Crystal; Symmetry; Case; Method; Magnetization M [μ_B/atom]
EuAgTeF; P4/nmm; -3% uniaxial strain along [110]; DFT-PBEsol; 1.75